DFT results

Task: estimate the r2SCAN result for Ti4NbIn5 in P4/mmm, #123.
Answer: mean Bader basin volume (Ti) 14.0 Å³, mean Bader basin volume (Nb) 18.3 Å³ and mean Bader basin volume (In) 23.6 Å³

Task: estimate the r2SCAN result for RuPdP in F-43m.
Answer: bulk modulus 226 GPa